DFT results

Calculations on Si2Cl6 on the Si0.5Ge0.5(100) surface bearing OH on Si and H on Ge of every dimer in the alternate-side configuration (molecular adsorbate, areal density 0.82 nm⁻²) with r2SCAN+rVV10 (remark: one random arrangement of the alloy) yield a closest-contact distance between adsorbate Si and surface O atoms not bonded to each other of 2.92 Å, a largest change in Si–Si bond distance upon adsorption of 0.029 Å and a largest change in d(Si–Cl) from the free to the adsorbed molecule of 0.015 Å.